- GaIn₂AsP₂ [No. 119]: PBE0 (remark: doubtful: the cell isn't fully relaxed) calculated smallest valence-to-conduction band gap at the same k-point 1.818 eV
- AlNi₂ [No. 36], P = 5 GPa: HSE06 (remark: without LO-TO splitting) ω_max(Γ) 372 1/cm
- MgCd3Ge2O8 [R-3m]: PBEsol lowest zone-centre optic mode frequency (negative when imaginary) 57.83 1/cm
- CdScRbF₆ [No. 149]: HSE06 density ρ 3.428 g cm⁻³, avg. NN distance rNN 2.145 angstrom, cell parameter a 5.819 angstrom, mean distance between the rubidium site and the 6 closest atoms 2.880 angstrom
- KF₂ [No. 139]: r²SCAN lowest zone-centre optic mode frequency (negative when imaginary) -82.93 1/cm
- In₂ZrY [No. 225]: r²SCAN atomic volume 24.2 A^3/atom
- OsFrF₆ [No. 166], (10-10) biaxial strain, ε = +1%: r²SCANh atomic volume 19.9 A^3/atom
- B₂NAs [No. 115], +0.8% [001] uniaxial strain: HSE06 calculated smallest valence-to-conduction band gap at the same k-point 0.690 eV, E(ε) − E(0) 0.765 meV per atom, tension-positive uniaxial stress 3.444 GPa
- Cu₃Co₄Ti [No. 139], fixed TiCo₄Al₃ cell: PBEsol+DMFT largest screened d-shell local moment in the paramagnetic phase 0.620 μ_B, maximum short-time (τ = 0) d-shell moment 1.615 μ_B, mass enhancement factor 1.993
- Cu₂AuSbS₄ [No. 121], -1% [001] uniaxial strain: r²SCAN+SOC near-Fermi-level density of states (DOS, window half-width ≈ 0.2 eV) 0.087 states/eV per atom
- In₃BN₄ [No. 215]: GFN1-xTB (tight binding) lowest zone-centre optic mode frequency (negative when imaginary) 100.3 1/cm
- In₆CdZn₂Y₃ [No. 12]: r²SCAN cell parameter a 11.05 angstrom, unit-cell parameter b 6.392 angstrom, unit-cell parameter c 7.780 angstrom, density ρ 7.243 g cm⁻³, avg. NN distance rNN 3.151 angstrom, conventional-cell β 90.00 °
- FeLiCl₄ [No. 82]: PBEsol (remark: without LO-TO splitting) ω_max(Γ) 369 1/cm
- Heusler ZrPd2Al [Fm-3m]: r²SCAN lowest zone-centre optic mode frequency (negative when imaginary) 67.66 1/cm
- WVB₄ [No. 71]: r²SCAN atomic volume 8.3 A^3/atom
- Cs₂TeCl₄Br₂ [No. 139]: PBEsol+D3 me* 0.45 m_0